Simulation summary

GaInCu₂O₄ (Imm2, orthorhombic), Sn-for-In substitution (SnIn), 1 in 4 by HSE06 hybrid DFT (remark: doubtful: the k-mesh, or the interpolation on it, may be too coarse) -> theoretical largest spacing between adjacent energy levels near the Fermi level 1.170 eV
LuLa₃BeS₇ (P6₃, hexagonal), P-for-S substitution (PS) (site 1 of 3), 1 in 14 by HSE06 hybrid DFT -> theoretical largest spacing between adjacent energy levels near the Fermi level 1.458 eV, theoretical E_LUMO − E_HOMO 0.000 eV, largest local spin magnetic moment μ_spin 0.332 μ_B
GeAs₂Te₄ (R-3m, rhombohedral), B-for-Ge substitution (BGe), 1 in 4 by r2SCAN meta-GGA -> theoretical largest spacing between adjacent energy levels near the Fermi level 0.270 eV, theoretical E_LUMO − E_HOMO 0.000 eV
Cd₂SSe (Pmmn, orthorhombic) by r2SCAN0 -> theoretical largest spacing between adjacent energy levels near the Fermi level 1.607 eV, theoretical E_LUMO − E_HOMO 1.607 eV